Simulation summary

DFT (r2SCAN) gives an O atom (bonded to 2 In and 1 Ga; to 3 In and 1 Ga without the defect; 2.14 Å from the defect) at an O vacancy (charge +2; the missing O was bonded to 1 Ga and 3 Zn; nearest metals Ga at 2.1 Å, Zn at 2.2 Å, Zn at 2.3 Å, Zn at 2.7 Å and Zn at 3.2 Å) in amorphous multicomponent oxide with In, Ga and Zn cations in a mole ratio of 2:1:2 (remark: not checked against measurements; a learned potential made the glass; includes a lasting rearrangement of the glass; without the cell's charged background, about 0.2 eV higher per unit of positive charge; with the core hole its sign may differ) an initial-state O 1s binding energy relative to the average for oxygen in the defect-free film of 0.15 eV and an O 1s binding energy shift in the initial-state approximation, relative to the same atom without the defect of 0.30 eV. DFT (r2SCAN) gives interstitial H in amorphous In-Ga-Zn oxide (In:Ga:Zn = 2:3:1) (charge -1, with H bonded to Ga at 1.59 Å, In at 2.16 Å, and 2.45 Å from the nearest O) (remark: a learned potential made the glass; this method's wavenumbers just missed their lab check) a maximum harmonic vibrational wavenumber of H of 1816 cm^-1 and a Bader charge of H of -0.44 e.